First-principles data

HSE06-D3(BJ)//r2SCAN+rVV10 run on a-SiO2 with a surface OH coverage of 4.1 per nm², reaction O-H* + WCl5 → O-WCl4* + HCl at a full inhibitor layer of acetic acid (bound by AcOH + OH* → C2H3O2* + H2O; 3.4 per nm²), less one molecule per cell,, 1.45 nm² cell (remark: not checked against measurements; an unconfirmed saddle; one patch of a glass that a learned potential made; the slab has a lower form) finished: apparent activation energy relative to the separated reactants = 0.02 eV, surface reaction barrier starting from the adsorbed state = 1.29 eV, transition-state destabilization by the inhibitor (positive if raised), inhibited minus uninhibited surface at their respective best sites = 0.58 eV
ωB97M-V//r2SCAN+rVV10 run on amorphous HfO2 with 6.7 OH per nm², reaction O-H* + HfI4 → O-HfI3* + HI at a full inhibitor layer of aniline (bound by aniline + OH* → C6H6N* + H2O; 4.2 per nm²), 1.19 nm² cell (remark: not checked against measurements; a higher saddle may lie on the way; one patch of a glass that a learned potential made) finished: apparent activation energy relative to the separated reactants = 1.61 eV, surface reaction barrier starting from the adsorbed state = 2.33 eV, transition-state destabilization by the inhibitor (positive if raised), inhibited minus uninhibited surface at their respective best sites = 3.87 eV
optB88-vdW//r2SCAN+rVV10 run on pristine Ru(0001), reaction RuO4 → RuO3* + O* at a full inhibitor layer of thiophene (bound by thiophene → C4H4S*; 2.5 per nm²), less one molecule per cell,, 1.57 nm² cell (remark: not checked against measurements; an unconfirmed saddle; other bonds change too) finished: apparent activation energy relative to the separated reactants = -3.73 eV, transition-state destabilization by the inhibitor (positive if raised), inhibited minus uninhibited surface at their respective best sites = 0.83 eV
HSE06-D3(BJ)//r2SCAN+rVV10 run on amorphous Si3N4 with 4.3 NH2 and 4.3 NH per nm², reaction [C4H11O3Si]* + Mo(CO)6 → [C4H11O3Si]Mo(CO)5* + CO at a full inhibitor layer of butyltrihydroxysilane (bound by Si(nBu)(OH)3 + NH2* → SiC4H11O3* + NH3; 3.4 per nm²), 1.16 nm² cell (remark: not checked against measurements; from a constrained structure, not a true saddle; its edge-sharing tetrahedra may be unusually reactive; one patch of a glass that a learned potential made; the slab has a lower form) finished: apparent activation energy relative to the separated reactants = 1.27 eV, surface reaction barrier starting from the adsorbed state = 1.80 eV
PBE0-D3(BJ) on r2SCAN+rVV10 geometries run on TiSi2O6 (amorphous), reaction Ti-O + H2O → Ti-OH + H-O of one molecule with one Ti-O bond, at one 1.81 Å bond picked as typical, with the attacked Ti bonded to 4 O, and the leaving O to 1 Si and 1 Ti at an angle of 155° to the bond (remark: barely checked against measurements; a learned potential made the glass; probably about 0.2 eV too low, to judge by coupled cluster on molecules; the search is unsure in glasses with a metal; the attacked bond doesn't fully break) finished: saddle-point energy (isolated molecule + pristine glass taken as zero) = 0.40 eV
optB88-vdW//r2SCAN+rVV10 run on a-TiO2 with a surface OH coverage of 4.1 per nm², reaction O-H* + MoO2Cl2 → O-MoO2Cl* + HCl at a full inhibitor layer of bis(dimethylamino)dimethylsilane (bound by SiMe2(NMe2)2 + H* → SiC4H12N* + C2H7N; 2.0 per nm²), 1.46 nm² cell (remark: not checked against measurements; one patch of a glass that a learned potential made) finished: apparent activation energy relative to the separated reactants = 0.03 eV, surface reaction barrier starting from the adsorbed state = 1.21 eV, transition-state destabilization by the inhibitor (positive if raised), inhibited minus uninhibited surface at their respective best sites = 0.81 eV, ΔEr for forming the adsorbed products from the non-interacting reactants = -0.45 eV, net reaction energy with reactants and products at infinite separation = -0.10 eV
rev-vdW-DF2//r2SCAN+rVV10 run on pristine Mo(110), reaction Ru(tmm)(CO)3 → Ru(tmm)(CO)2* + CO* (Ru(tmm)(CO)3 = tricarbonyl(trimethylenemethane)ruthenium) at a full inhibitor layer of aniline (bound by aniline → C6H6N* + ½ H2; 2.6 per nm²), 1.54 nm² cell (remark: not checked against measurements; from a constrained structure, not a true saddle; the inhibitors move aside, over an unknown barrier; the top may be a constrained point on the way into the layer) finished: apparent activation energy relative to the separated reactants = 0.89 eV, surface reaction barrier starting from the adsorbed state = 1.32 eV, transition-state destabilization by the inhibitor (positive if raised), inhibited minus uninhibited surface at their respective best sites = 5.64 eV
r2SCAN+rVV10 run on amorphous hydrogenated silicon nitride (SiN:H) with 20 atomic percent hydrogen (simulation cell Si44N62H26), reaction Si-H + H2O → Si-OH + H2 of one molecule with one Si-H bond, at one 1.48 Å bond picked for a low transition state, with the attacked Si bonded to 1 H and 3 N, and the leaving H to 1 Si (remark: barely checked against measurements; the glass is a bond-switching model; other bonds change too; probably about 0.2 eV too low, to judge by coupled cluster on molecules) finished: saddle-point energy (isolated molecule + pristine glass taken as zero) = 0.88 eV, activation barrier ΔE‡ referenced to the molecule's most stable precursor state at the bond = 1.68 eV
r2SCAN+rVV10 run on a-Al2O3 with a surface OH coverage of 7.2 per nm², reaction [C6H5N]H* + MoCp2H2 → [C6H5N]MoH(C5H5)2* + H2 (MoCp2H2 = bis(cyclopentadienyl)dihydridomolybdenum) at a full inhibitor layer of aniline (bound by aniline + OH* → C6H6N* + H2O; 4.5 per nm²), 1.11 nm² cell (remark: not checked against measurements; from a constrained structure, not a true saddle; one patch of a glass that a learned potential made; the slab has a lower form) finished: apparent activation energy relative to the separated reactants = 5.94 eV, surface reaction barrier starting from the adsorbed state = 6.45 eV
rev-vdW-DF2//r2SCAN+rVV10 run on pristine TiN(100), reaction Ru(EtCp)2 → C14H17Ru* + H* (by C-H scission, with the H going to the surface's N; Ru(EtCp)2 = bis(ethylcyclopentadienyl)ruthenium), 1.16 nm² cell (remark: r2SCAN+rVV10 missed its lab check on barriers; crowded by its periodic images) finished: apparent activation energy relative to the separated reactants = 0.16 eV
rev-vdW-DF2//r2SCAN+rVV10 run on pristine W(110), reaction SiH2(NEt2)2 → SiH2(NEt2)* + NEt2* (SiH2(NEt2)2 = bis(diethylamino)silane) at a full inhibitor layer of (dimethylamino)trimethylsilane (bound by SiMe3(NMe2) → SiC5H14N* + ½ H2; 2.0 per nm²), 1.48 nm² cell (remark: not checked against measurements; other bonds change too; the inhibitors move aside, over an unknown barrier; the top may be a constrained point on the way into the layer) finished: apparent activation energy relative to the separated reactants = 0.11 eV, transition-state destabilization by the inhibitor (positive if raised), inhibited minus uninhibited surface at their respective best sites = 3.24 eV
r2SCAN+rVV10 run on pristine Cu(111), reaction Ru(tmm)(CO)3 → Ru(tmm)(CO)2* + CO* (Ru(tmm)(CO)3 = tricarbonyl(trimethylenemethane)ruthenium) at a full inhibitor layer of pyridine (bound by pyridine → C5H4N* + ½ H2; 4.7 per nm²), less one molecule per cell,, 1.48 nm² cell (remark: not checked against measurements; an unconfirmed saddle; the inhibitors move aside, over an unknown barrier) finished: apparent activation energy relative to the separated reactants = 0.97 eV, surface reaction barrier starting from the adsorbed state = 1.56 eV, transition-state destabilization by the inhibitor (positive if raised), inhibited minus uninhibited surface at their respective best sites = 1.72 eV